Simulation summary

| Compound | Case | Method | Remark | V(r = 2.8 Å) [eV] |
|---|---|---|---|---|
| isolated neutral Lu–Hg diatomic system | lowest electronic state found, relative to the separate atoms | scalar-relativistic Hartree-Fock | not checked against measurements | 0.247 |